formula, functional, remark, thermochemical threshold energy at 0 K [eV]
gas-phase ion-pair formation e⁻ + SeMe(SMe) → SeMe⁺ + SMe⁻ + e⁻, PBE0-D3(BJ)//ωB97X-D3(BJ), not checked against measurements, 9.51